Simulation summary

formula, system, method, remark, oxygen-17 quadrupolar coupling C_Q [MHz], electric field gradient asymmetry parameter
"a-InGaZnO4 (low density, 5.24 g/cc)", "O atom (of a hydroxyl; neighbours Ga at 1.87 Å (which has 4 O), Zn at 2.01 Å (5 O); H at 0.968 Å; 0.97 Å from the defect) at interstitial H (charge -1; as a hydroxyl; nearest metals Ga at 2.4 Å, Zn at 2.5 Å, Ga at 2.6 Å, Zn at 2.6 Å and Zn at 3.0 Å)", DFT-r2SCAN, "such values missed their lab check; a learned potential made the glass; metals trap two of the electrons, and in HSE06 such forms are almost never as stable as charge +1; includes a lasting rearrangement of the glass", -6.75, 0.67
"amorphous mixed oxide of indium, gallium and zinc in the atomic proportions 1:3:6", "O atom (bonded to 4 Zn; 3.15 Å from the defect) at an O vacancy (charge +2; the missing O was bonded to 1 Ga and 3 Zn; nearest metals Zn at 1.9 Å, Zn at 2.4 Å, Ga at 2.8 Å, Zn at 3.0 Å and Zn at 3.1 Å)", DFT-r2SCAN, such values missed their lab check; a learned potential made the glass, 3.36, 0.84